* GeBi2Sb2S7 [P-3m1]: r²SCAN+rVV10 ΔH$_{f}$ -0.37 eV atom⁻¹